Computed values

At the RPBE//rev-vdW-DF2 level, the reaction Pt(CH3)2(CO)2(g) + SiH3N(CH3)2(g) → PtSi(s) + CH3NCH2(g) + 2 CO(g) + 2 H2(g) + 2 CH3(g) (remark: this method missed its lab check, putting depositions too far uphill) shows a ΔE_elec of reaction of 3.94 eV, a free energy change of the reaction at 200 °C, 1 bar of each gas of 0.26 eV, a free energy change of the reaction at 300 °C, 1 bar of each gas of -0.39 eV and a free energy change of the reaction at 400 °C, 1 bar of each gas of -1.04 eV.
According to RPBE//rev-vdW-DF2, the reaction MoCl4(g) + 4 SiH4(g) → MoSi2(s) + 2 SiCl2(g) + 8 H2(g) (remark: this method missed its lab check, putting depositions too far uphill) has a ΔE_elec of reaction of -0.87 eV, a free energy change of the reaction at 200 °C, 1 bar of each gas of -3.79 eV, a free energy change of the reaction at 300 °C, 1 bar of each gas of -4.33 eV and a free energy change of the reaction at 400 °C, 1 bar of each gas of -4.89 eV.
According to RPBE//rev-vdW-DF2, the reaction WO2Cl2(g) + 2 SiCl4(g) + 7 H2(g) → WSi2(s) + 10 HCl(g) + 2 H2O(g) (remark: this method missed its lab check, putting depositions too far uphill) has a ΔE_elec of reaction of 5.57 eV, a free energy change of the reaction at 200 °C, 1 bar of each gas of 4.25 eV, a free energy change of the reaction at 300 °C, 1 bar of each gas of 3.89 eV and a free energy change of the reaction at 400 °C, 1 bar of each gas of 3.54 eV.
According to rev-vdW-DF2, the reaction TiBr4(g) + 7/2 [AlCl3]2(g) + 13/2 H2(g) → Al3Ti(s) + 4 AlBrCl2(g) + 13 HCl(g) (remark: this method missed its lab check, putting depositions too far uphill) has a ΔE_elec of reaction of 16.72 eV, a free energy change of the reaction at 200 °C, 1 bar of each gas of 12.05 eV, a free energy change of the reaction at 300 °C, 1 bar of each gas of 11.12 eV and a free energy change of the reaction at 400 °C, 1 bar of each gas of 10.20 eV.
According to r2SCAN+rVV10//rev-vdW-DF2, the reaction Ti(CH3CH(CH3)O)4(g) + 3 SiH3Cl(g) → TiSi2(s) + SiHCl3(g) + 4 CH3C(CH3)O(g) + 6 H2(g) (remark: this method missed its lab check, putting depositions too far uphill) has a ΔE_elec of reaction of 5.65 eV, a free energy change of the reaction at 200 °C, 1 bar of each gas of 0.27 eV, a free energy change of the reaction at 300 °C, 1 bar of each gas of -0.68 eV and a free energy change of the reaction at 400 °C, 1 bar of each gas of -1.63 eV.
At the rev-vdW-DF2 level, the reaction Ru(EtCp)2(g) + [Al(CH3)2Cl]2(g) → RuAl(s) + Al(CH3)Cl2(g) + 2.12 cyclo[C(CHCH3)CHCHCHCH](g) + 7/10 H2(g) + 2.16 CH4(g) (remark: this method missed its lab check, putting depositions too far uphill) shows a ΔE_elec of reaction of 1.63 eV, a free energy change of the reaction at 200 °C, 1 bar of each gas of -1.43 eV, a free energy change of the reaction at 300 °C, 1 bar of each gas of -2.00 eV and a free energy change of the reaction at 400 °C, 1 bar of each gas of -2.57 eV.
According to optB88-vdW//rev-vdW-DF2, the reaction 5/3 AlH3(N(CH3)3)(g) + MoCl5(g) → Mo(s) + 5/3 AlCl3(g) + 5/3 N(CH3)3(g) + 5/2 H2(g) (remark: this method missed its lab check, putting depositions too far uphill) has a ΔE_elec of reaction of -4.07 eV, a free energy change of the reaction at 200 °C, 1 bar of each gas of -6.05 eV, a free energy change of the reaction at 300 °C, 1 bar of each gas of -6.43 eV and a free energy change of the reaction at 400 °C, 1 bar of each gas of -6.81 eV.
According to optB88-vdW//rev-vdW-DF2, the reaction 3 Al(CH3CH(CH2)CH3)3(g) + Cu(P(CH3)3)(acac)(g) → CuAl2(s) + Al(CH3CH(CH2)CH3)2(acac)(g) + 7 CH3C(CH2)CH3(g) + P(CH3)3(g) + 7/2 H2(g) (acac: acetylacetonate) (remark: this method missed its lab check, putting depositions too far uphill) has a ΔE_elec of reaction of 2.29 eV, a free energy change of the reaction at 200 °C, 1 bar of each gas of -4.51 eV, a free energy change of the reaction at 300 °C, 1 bar of each gas of -5.71 eV and a free energy change of the reaction at 400 °C, 1 bar of each gas of -6.91 eV.
At the optB88-vdW//rev-vdW-DF2 level, the reaction Rh(C2H4)2Cp(g) + 23/2 H2(g) → Rh(s) + 9 CH4(g) (remark: this method missed its lab check, putting depositions too far uphill) shows a ΔE_elec of reaction of -10.36 eV, a free energy change of the reaction at 200 °C, 1 bar of each gas of -7.05 eV, a free energy change of the reaction at 300 °C, 1 bar of each gas of -6.72 eV and a free energy change of the reaction at 400 °C, 1 bar of each gas of -6.34 eV.
According to optB88-vdW//rev-vdW-DF2, the reaction Ru(PF3)5(g) + 5 (CH3)3CNH2(g) → Ru(s) + 5 CH3CCH(g) + 5 HCN(g) + 5 PH3(g) + 15 HF(g) (remark: this method missed its lab check, putting depositions too far uphill) has a ΔE_elec of reaction of 36.34 eV, a free energy change of the reaction at 200 °C, 1 bar of each gas of 15.47 eV, a free energy change of the reaction at 300 °C, 1 bar of each gas of 11.74 eV and a free energy change of the reaction at 400 °C, 1 bar of each gas of 8.02 eV.
At the RPBE//rev-vdW-DF2 level, the reaction Ni(dmap)2(g) + 4 SiH2I2(g) → NiSi2(s) + 2 CH3N(CH3)CH2C(CH3)O(g) + 2 SiI4(g) + 5 H2(g) (dmap: 1-dimethylamino-2-propoxide) (remark: this method missed its lab check, putting depositions too far uphill) shows a ΔE_elec of reaction of -0.53 eV, a free energy change of the reaction at 200 °C, 1 bar of each gas of -3.48 eV, a free energy change of the reaction at 300 °C, 1 bar of each gas of -4.00 eV and a free energy change of the reaction at 400 °C, 1 bar of each gas of -4.53 eV.
According to RPBE//rev-vdW-DF2, the reaction Ru(CO)4(g) + 2 [Al(CH3)2Cl]2(g) → RuAl2(s) + 2 Al(CH3)Cl2(g) + 4 CO(g) + 6 CH3(g) (remark: this method missed its lab check, putting depositions too far uphill) has a ΔE_elec of reaction of 12.22 eV, a free energy change of the reaction at 200 °C, 1 bar of each gas of 5.28 eV, a free energy change of the reaction at 300 °C, 1 bar of each gas of 4.02 eV and a free energy change of the reaction at 400 °C, 1 bar of each gas of 2.77 eV.
According to rev-vdW-DF2, the reaction 3 Rh(CH2CHCH2)(CO)2(g) + 4 SiH3CH3(g) → Rh3Si4(s) + 13/3 CH3CHCH2(g) + 6 CO(g) + 13/2 H2(g) (remark: this method missed its lab check, putting depositions too far uphill) has a ΔE_elec of reaction of -0.86 eV, a free energy change of the reaction at 200 °C, 1 bar of each gas of -7.12 eV, a free energy change of the reaction at 300 °C, 1 bar of each gas of -8.30 eV and a free energy change of the reaction at 400 °C, 1 bar of each gas of -9.48 eV.
At the rev-vdW-DF2 level, the reaction 1/2 [RuF5]2(g) + 9/2 SiH3Cl(g) → RuSi(s) + 5/4 SiF4(g) + 9/4 SiCl2(g) + 27/4 H2(g) (remark: this method missed its lab check, putting depositions too far uphill) shows a ΔE_elec of reaction of -8.35 eV, a free energy change of the reaction at 200 °C, 1 bar of each gas of -11.57 eV, a free energy change of the reaction at 300 °C, 1 bar of each gas of -12.17 eV and a free energy change of the reaction at 400 °C, 1 bar of each gas of -12.77 eV.
At the optB88-vdW//rev-vdW-DF2 level, the reaction 13 Al(CH3CH(CH2)CH3)3(g) + 3 TiBr4(g) → Ti3Al(s) + 12 Al(CH3CH(CH2)CH3)2Br(g) + 15/2 CH3CH(CH3)CH3(g) + 15/2 CH3C(CH2)CH3(g) (remark: this method missed its lab check, putting depositions too far uphill) shows a ΔE_elec of reaction of -0.11 eV, a free energy change of the reaction at 200 °C, 1 bar of each gas of -9.09 eV, a free energy change of the reaction at 300 °C, 1 bar of each gas of -10.88 eV and a free energy change of the reaction at 400 °C, 1 bar of each gas of -12.64 eV.
According to r2SCAN+rVV10//rev-vdW-DF2, the reaction Co(Me-amd)2(g) + 4/3 AlH(CH3)2(g) → CoAl(s) + 1/3 AlH2(Me-amd)(g) + 5/3 CH3CN(g) + 13/6 C2H4(g) + 5/3 HCN(g) + 25/6 H2(g) (Me-amd: N,N'-dimethylacetamidinate) (remark: this method missed its lab check, putting depositions too far uphill) has a ΔE_elec of reaction of 4.10 eV, a free energy change of the reaction at 200 °C, 1 bar of each gas of -1.46 eV, a free energy change of the reaction at 300 °C, 1 bar of each gas of -2.41 eV and a free energy change of the reaction at 400 °C, 1 bar of each gas of -3.36 eV.
According to optB88-vdW//rev-vdW-DF2, the reaction 1/2 [Sc(N(CH3)2)3]2(g) + 3 AlH3(N(CH3)3)(g) → Al3Sc(s) + 3 N(CH3)3(g) + 3 HCN(g) + 6 H2(g) + 3 CH4(g) (remark: this method missed its lab check, putting depositions too far uphill) has a ΔE_elec of reaction of 4.78 eV, a free energy change of the reaction at 200 °C, 1 bar of each gas of -3.35 eV, a free energy change of the reaction at 300 °C, 1 bar of each gas of -4.84 eV and a free energy change of the reaction at 400 °C, 1 bar of each gas of -6.34 eV.
At the r2SCAN+rVV10//rev-vdW-DF2 level, the reaction NbBr5(g) + Si2Cl6(g) + 11/2 H2(g) → NbSi2(s) + 5 HBr(g) + 6 HCl(g) (remark: this method missed its lab check, putting depositions too far uphill) shows a ΔE_elec of reaction of 6.77 eV, a free energy change of the reaction at 200 °C, 1 bar of each gas of 4.18 eV, a free energy change of the reaction at 300 °C, 1 bar of each gas of 3.65 eV and a free energy change of the reaction at 400 °C, 1 bar of each gas of 3.14 eV.
According to rev-vdW-DF2, the reaction 49/6 NiAl(s) + Ni(tmeda)Cl2(g) → 11/6 Ni5Al3(s) + 2/3 AlCl3(s) + 2 AlN(s) + 2 C(s) + 4 CH4(g) (tmeda: tetramethylethylenediamine) (remark: this method missed its lab check, putting depositions too far uphill) has a ΔE_elec of reaction of -8.10 eV, a free energy change of the reaction at 200 °C, 1 bar of each gas of -10.18 eV, a free energy change of the reaction at 300 °C, 1 bar of each gas of -10.52 eV and a free energy change of the reaction at 400 °C, 1 bar of each gas of -10.87 eV.
According to rev-vdW-DF2, the reaction CoH(PF3)4(g) + 2 SiH2I2(g) → CoSi(s) + SiI4(g) + 4 PF3(g) + 5/2 H2(g) (remark: this method missed its lab check, putting depositions too far uphill) has a ΔE_elec of reaction of 0.70 eV, a free energy change of the reaction at 200 °C, 1 bar of each gas of -2.55 eV, a free energy change of the reaction at 300 °C, 1 bar of each gas of -3.16 eV and a free energy change of the reaction at 400 °C, 1 bar of each gas of -3.76 eV.
At the rev-vdW-DF2 level, the reaction IrF6(g) + 6 AlCl3(g) + 3 H2(g) → Ir(s) + 6 AlCl2F(g) + 6 HCl(g) (remark: this method missed its lab check, putting depositions too far uphill) shows a ΔE_elec of reaction of -7.45 eV, a free energy change of the reaction at 200 °C, 1 bar of each gas of -9.26 eV, a free energy change of the reaction at 300 °C, 1 bar of each gas of -9.63 eV and a free energy change of the reaction at 400 °C, 1 bar of each gas of -10.01 eV.
According to r2SCAN+rVV10//rev-vdW-DF2, the reaction Ru(tmm)(CO)3(g) + 6 Al(CH3)3(g) → RuAl6(s) + CH3CCH(g) + 1/2 C2H2(g) + 3 CO(g) + 1/2 H2(g) + 18 CH3(g) (tmm: trimethylenemethane) (remark: this method missed its lab check, putting depositions too far uphill) has a ΔE_elec of reaction of 32.21 eV, a free energy change of the reaction at 200 °C, 1 bar of each gas of 20.00 eV, a free energy change of the reaction at 300 °C, 1 bar of each gas of 17.85 eV and a free energy change of the reaction at 400 °C, 1 bar of each gas of 15.72 eV.
At the optB88-vdW//rev-vdW-DF2 level, the reaction Co(EtCp)2(g) → Co(s) + 5/3 cyclo[C(CHCH3)CHCHCHCH](g) + 7/6 C2H4(g) (remark: this method missed its lab check, putting depositions too far uphill) shows a ΔE_elec of reaction of 1.90 eV, a free energy change of the reaction at 200 °C, 1 bar of each gas of 0.23 eV, a free energy change of the reaction at 300 °C, 1 bar of each gas of -0.08 eV and a free energy change of the reaction at 400 °C, 1 bar of each gas of -0.39 eV.
At the rev-vdW-DF2 level, the reaction Co(tmeda)Cl2(g) + 3 SiH4(g) → CoSi2(s) + tmeda(g) + SiCl2(g) + 6 H2(g) (tmeda: tetramethylethylenediamine) (remark: this method missed its lab check, putting depositions too far uphill) shows a ΔE_elec of reaction of -1.40 eV, a free energy change of the reaction at 200 °C, 1 bar of each gas of -3.87 eV, a free energy change of the reaction at 300 °C, 1 bar of each gas of -4.31 eV and a free energy change of the reaction at 400 °C, 1 bar of each gas of -4.78 eV.